DFT results

Within r2SCAN+rVV10, Sr12Ca4BiAs3Te10 (Pm) is found to have a calculated bandgap energy of 0.45 eV.

(H3O)CdCl2F (P-3m1) was studied in r2SCAN+rVV10, where its E_form equals -1.38 eV atom⁻¹.